First-principles data

Within r²SCAN+rVV10, the ordered Cd0.6Zn0.4Se0.4Te0.6 (010) surface (Imm2) (slab thickness = 8.7 Å) is found to have a surface energy of 0.40 J m-2.
the ordered IrIn0.2Ga0.8 (110) surface (P4/mmm) (slab thickness = 8.5 Å) was studied in SevenNet-0 (machine-learned potential), where its surface energy equals 1.16 J m-2.
Within MACE-MPA-0 (machine-learned potential), the Ti6ZnAs2 (10-10) surface (P-62m) (slab thickness = 11.9 Å) is found to have a surface energy of 1.55 J m-2.
The (100) surface of Pt8Ag (I4/mmm) (10.1 Å film) was studied in PBEsol, where its surface energy equals 2.23 J m-2.